## an adlayer of NH3 on Mo(110), 1.12 nm² cell
optB88-vdW//rev-vdW-DF2 results
ΔE_ads per adsorbate (mean, 0.9 nm^-2, negative = exothermic): -1.12 eV
ΔE_ads per adsorbate (mean, 3.6 nm^-2, negative = exothermic): -0.97 eV
ΔE_ads per adsorbate (mean, 5.3 nm^-2, negative = exothermic): -0.83 eV
ΔE_ads per adsorbate (mean, 7.1 nm^-2, negative = exothermic): -0.72 eV

## a-SiO2 (4.1 Si-CH3/nm²), C atom (bonded to 3 H and Al; one of 3 alike) of intact adsorbed AlMe3, adsorbate coverage of 0.69 per nm²
PBEsol ΔSCF on r²SCAN+rVV10 geometries results
remark: its lab check passed, but had no case like this; one small patch, and a learned potential made the glass; at best metastable, as a reacted form is lower
C 1s XPS binding energy referred to the vacuum level of the surface before adsorption and calibrated to a single measured peak: 287.68 eV

## Pd [Fm-3m], diffusion of interstitial S, S2 atmosphere at 1 bar, treated as a dilute solid solution with no compound precipitation
r²SCAN+rVV10 + harmonic transition-state theory on rescaled r²SCAN geometries and vibrations results
remark: not checked against measurements; run without spin, though r2SCAN would give the crystal moments
log₁₀ of the permeability Φ (atoms m⁻¹ s⁻¹) at 800 °C: 14.7

## aqueous conversion of [Al(H3SiO4)2(H2O)4]⁺ (octahedral, singlet, ligand bound by 2 O, protonated at O ×6) to [Al(H3SiO4)2(H2O)3]⁺ (trigonal bipyramidal, singlet, ligand bound by 2 O, protonated at O ×6), balanced by liquid water; ligand, in any protonation state: silicate
ωB97M-V/SMD//B3LYP-D4 with no outer waters results
remark: not checked against measurements
standard free energy change ΔG° at 25 °C: 8.3 kJ mol⁻¹

## low-density a-InGaZnO4 (ρ = 5.53 g/cm³), Zn atom (bonded to 5 O at 1.95 to 2.19 Å), quenched, defect-free, sample ID 2
r2SCAN meta-GGA results
remark: such values missed their lab check; a learned potential made the glass
⁶⁷Zn quadrupolar coupling constant C_Q: -19.4 MHz
quadrupolar asymmetry parameter ηQ: 0.07

## amorphous Ga-Zn oxide (Ga:Zn = 2:1), Zn atom (bonded to 4 O; to 5 O without the defect; 2.57 Å from the defect) at an O vacancy (charge +2; the missing O was bonded to 2 Ga and 2 Zn; nearest metals Ga at 1.8 Å, Zn at 2.3 Å, Zn at 2.6 Å, Ga at 2.6 Å and Zn at 3.0 Å)
LAK on r²SCAN geometries results
remark: such values missed their lab check; a learned potential made the glass; includes a lasting rearrangement of the glass
⁶⁷Zn quadrupolar coupling constant C_Q: 23.5 MHz

## reaction TaCp(CO)* → Ta(CO)* + (Cp)* on Si-terminated TaSi2(10-12)
harmonic transition-state theory on r²SCAN+rVV10//rev-vdW-DF2 results
remark: the same calculation in rev-vdW-DF2 missed its lab check on barriers; the surface itself rearranges; the barrier may be too low, as DFT didn't follow the whole path; a much lower path may exist; DFT didn't follow the whole path
log10 of the rate constant of the forward reaction in s⁻¹ at 200 °C: -25.7
log10 of the rate constant of the forward reaction in s⁻¹ at 300 °C: -18.9
log10 of the rate constant of the forward reaction in s⁻¹ at 400 °C: -14.0
log10 of the reverse rate coefficient in s⁻¹ per surface site at 300 °C, for unit coverages of the reacting species: -6.6

## amorphous In-Zn-O with In:Zn = 1:2, O atom (bonded to 1 In and 3 Zn; 3.58 Å from the defect) at an O vacancy (charge 0; the missing O was bonded to 1 In and 3 Zn; nearest metals In at 1.3 Å, Zn at 1.7 Å, Zn at 2.4 Å, Zn at 2.6 Å and Zn at 3.5 Å)
r2SCAN meta-GGA results
remark: not checked against measurements; a learned potential made the glass; with the core hole its sign may differ
O 1s binding energy shift in the initial-state approximation, relative to the O mean in the pristine film: -0.48 eV
initial-state O 1s core-level shift (CLS) from the same atom's binding energy in the pristine structure: -0.11 eV

## an interstitial N2 molecule in amorphous Ga-Zn oxide (Ga:Zn = 5:1), at a site beside a void where it rests at charge 0 as an N2 molecule, with N bonded to no metal, and N bonded to no metal, Fermi level at the conduction band minimum, against N2 gas
HISS results
remark: a learned potential made the glass; not checked against measurements; without dispersion; one site in one model
defect formation energy E^f[X^q] for q = 0: 0.95 eV

## bare TiN(100), C atom (bonded to H, O and C, and to Ti of the surface) of intact adsorbed benzaldehyde, coverage 0.86 per nm²
RPBE ΔSCF on r²SCAN+rVV10 geometries results
remark: not checked against measurements
core-level C 1s binding-energy shift (relative to C bonded to H, O and C in gaseous benzaldehyde, after adding the adsorbate-free surface's work function): -4.95 eV

## wurtzite GaN alloyed with In at 33.3% of the cation sites, (0001) film biaxially strained by -2%, one Ga32In16N48 SQS, P reversal in 48 f.u., lowest path found, path unconstrained
DFT (PBEsol) results
remark: not checked against measurements
activation barrier for ferroelectric switching: 111.2 meV per formula unit

## ordered Hf0.5Zr0.5O2 [Cmmm], point defect P_i
DD-RSH-CAM results
remark: a lower state may be missing; a charge may not be stable; this method missed its lab check
(−3/−4) defect level above the top of the valence band: 5.65 eV
(−3/−4) defect level below the bottom of the conduction band: 0.80 eV
(−4/−5) defect level above the top of the valence band: 5.68 eV
(−4/−5) defect level below the bottom of the conduction band: 0.77 eV

## a shorted capacitor of wurtzite Al0.67Sc0.33N (0001) between Pt(111) electrodes, 10 cation planes thick, ordered alloy with zigzag chains of the rarer cation, fcc Pt strained to fit the film, abrupt single-domain model
r²SCAN+rVV10 results
remark: the same calculation in HSE06 missed its lab check
Schottky barrier for electrons ΦBn (P away from the contact): 1.88 eV
electron injection barrier at the electrode to which the polarization points: 2.20 eV
Φp (P pointing away from the interface): 1.45 eV
hole SBH at the interface on the head side of the polarization vector: 1.13 eV

## W(110) (clean surface), reaction Ta(NtBu)(NMe2)3 → Ta(NMe2)3* + NtBu* (Ta(NtBu)(NMe2)3 = (tert-butylimido)tris(dimethylamido)tantalum), cell footprint 1.13 nm²
optB88-vdW//r²SCAN+rVV10 results
remark: not checked against measurements
E(adsorbed products) − E(separated reactants), with the surface annealed: -4.88 eV

## the gas-phase dissociative electron attachment e⁻ + GeCl2I2 → GeClI2 + Cl⁻
CCSD(T)//ωB97X-D3(BJ) results
remark: not checked against measurements
reaction threshold energy from thermochemistry at 0 K: 0.08 eV

## the aqueous cleavage of the Ga-P bond of Ga(OH)2(H2O)-PH2 (a cluster model of GaP) by acid hydrolysis with H3O⁺, 4 further explicit waters, etchant at 1 mol/L, hydrolysis
ωB97M-V/C-PCM//B3LYP-D4 results
remark: this method missed its lab check; includes the metal's uptake of water; the metal may hold too few waters
Gibbs free energy of association of the separated reactants into the reactant complex at 25 °C: -30.7 kJ mol⁻¹
TS1 Gibbs energy minus the sum of the isolated reactant Gibbs energies (H transfer, T = 25 °C): 37.0 kJ mol⁻¹
ΔG(intermediate) vs. separated reactants (bond intact, no new ligand on the metal except H2O, 25 °C): -1.1 kJ mol⁻¹
product-complex free energy at 25 °C, referenced to the free reactants: -25.1 kJ mol⁻¹